Simulation summary

| crystal | symmetry | system | method | remark | ²⁷Al isotropic hyperfine coupling constant [MHz] | b(²⁷Al) = (A_∥ − A_iso)/2 [MHz] |
|---|---|---|---|---|---|---|
| wurtzite AlN | P63mc | B on Al's site next to Ca on Al's site, charge +1, spin 1, about C1 symmetry, nucleus: Al with 4 N at 1.86 to 1.91 Å, 4.52 Å from the atom with the most spin | PBEsol on HSE06 geometries | the isotropic part lacks core polarization | -9.99 | 0.29 |